First-principles data

Q: What does PBEsol give for tetragonal Ca2RhAgN in P4/mmm?
A: The ab-plane ρ × λ is 35.94 10⁻¹⁶ Ω m², the ρ0λ along c is 6.764 10⁻¹⁶ Ω m², the ν (Hill average) is 0.274, the polycrystalline longitudinal sound velocity is 5.118 km s⁻¹, the vt (polycrystal) is 2.855 km s⁻¹ and the Debye temperature ΘD from the average sound velocity is 356.9 K.

Q: What does PBEsol give for Zr4AuGe in I422?
A: The ab-plane ρ × λ is 14.22 10⁻¹⁶ Ω m², the ρ0λ along c is 12.02 10⁻¹⁶ Ω m², the ν (Hill average) is 0.349, the polycrystalline longitudinal sound velocity is 4.605 km s⁻¹, the vt (polycrystal) is 2.219 km s⁻¹ and the Debye temperature ΘD from the average sound velocity is 273.4 K.

Task: estimate the r2SCAN result for BaLuTe2 in P4/mmm.
Answer: ab-plane ρ × λ 21.19 10⁻¹⁶ Ω m² and ρ0λ along c 22.81 10⁻¹⁶ Ω m²

Q: What does PBEsol give for trigonal La2Pt2SbP in P3m1?
A: The ab-plane ρ × λ is 30.55 10⁻¹⁶ Ω m², the ρ0λ along c is 104.4 10⁻¹⁶ Ω m², the ν (Hill average) is 0.342, the polycrystalline longitudinal sound velocity is 3.947 km s⁻¹, the vt (polycrystal) is 1.937 km s⁻¹ and the Debye temperature ΘD from the average sound velocity is 228.6 K.

Task: estimate the PBEsol result for tetragonal CaZn2Ag2 in I4/mmm.
Answer: ab-plane ρ × λ 10.63 10⁻¹⁶ Ω m², ρ0λ along c 9.611 10⁻¹⁶ Ω m², ν (Hill average) 0.374, polycrystalline longitudinal sound velocity 3.741 km s⁻¹, vt (polycrystal) 1.680 km s⁻¹ and Debye temperature ΘD from the average sound velocity 209.9 K

Task: estimate the PBEsol result for tetragonal SrNiGaGe2 in I4mm.
Answer: ab-plane ρ × λ 20.42 10⁻¹⁶ Ω m², ρ0λ along c 15.93 10⁻¹⁶ Ω m², ν (Hill average) 0.270, polycrystalline longitudinal sound velocity 4.650 km s⁻¹, vt (polycrystal) 2.612 km s⁻¹ and Debye temperature ΘD from the average sound velocity 326.4 K

Task: estimate the PBEsol result for tetragonal Hf2Sn in I4/mmm (same cell size and shape as Ti2Sn).
Answer: ab-plane ρ × λ 30.13 10⁻¹⁶ Ω m² and ρ0λ along c 17.91 10⁻¹⁶ Ω m²

Task: estimate the PBEsol result for tetragonal CdSc2InN in P4/mmm.
Answer: ab-plane ρ × λ 15.95 10⁻¹⁶ Ω m², ρ0λ along c 18.21 10⁻¹⁶ Ω m², ν (Hill average) 0.245, polycrystalline longitudinal sound velocity 5.400 km s⁻¹, vt (polycrystal) 3.137 km s⁻¹ and Debye temperature ΘD from the average sound velocity 397.4 K